Computed values

Within r2SCAN+rVV10//rev-vdW-DF2, surface-bound HCOO on the (211) facet of iridium (1.09 nm² cell) is found to have a mean formation energy per adsorbate (0.9 per nm², against H2O(g), CH4(g) and H2(g)) of 0.46 eV, a mean formation energy per adsorbate (2.7 per nm², against H2O(g), CH4(g) and H2(g)) of 0.47 eV, a mean formation energy per adsorbate (3.7 per nm², against H2O(g), CH4(g) and H2(g)) of 0.65 eV, a mean formation energy per adsorbate (4.6 per nm², against H2O(g), CH4(g) and H2(g)) of 0.75 eV, a mean formation energy per adsorbate (5.5 per nm², against H2O(g), CH4(g) and H2(g)) of 0.81 eV and a mean formation energy per adsorbate (7.3 per nm², against H2O(g), CH4(g) and H2(g)) of 1.19 eV.